[r²SCAN+rVV10] adsorbate-free Mo(110), gain peak (mostly the antisymmetric deformation of CH3 bonded to three Mo) in the infrared difference spectrum (after less before, reacting groups only, field normal to the surface, 20 cm-1 line width) of the step AlMe2(OiPr) → AlMe(OiPr)* + Me*, 1.1 nm² cell (remark: not checked against measurements; the product may have lower forms): increase in IIR per cell, reported as one line of the same peak amplitude = 2.4 km/mol
[r²SCAN+rVV10] α-cristobalite SiO2(101) with 4.9 single silanols per nm², gain peak (mostly the O-H stretch of OH bonded to Si) in the infrared difference spectrum (after less before, reacting groups only, field normal to the surface, 20 cm-1 line width) of the step O-HfCl3* + tBuOH → O-HfCl2(OtBu)* + HCl (earlier: HfCl4 binds at O-H and loses Cl as HCl), 1.6 nm² cell (remark: not checked against measurements; the product may have lower forms): increase in IIR per cell, reported as one line of the same peak amplitude = 4.7 km/mol
[r²SCAN+rVV10] Si(001)-2×1 with adsorbed H on all spectator sites, gain peak (mostly the symmetric Ge-H stretch of GeH2 bonded to two Ge) in the infrared difference spectrum (after less before, reacting groups only, field normal to the surface, 20 cm-1 line width) of the step Ge2H6(g) → Ge2H5* + H* (at the two atoms of one dimer (bare Ge and bare Ge)), 2.4 nm² cell (remark: not checked against measurements; the product may have lower forms): increase in IIR per cell, reported as one line of the same peak amplitude = 23 km/mol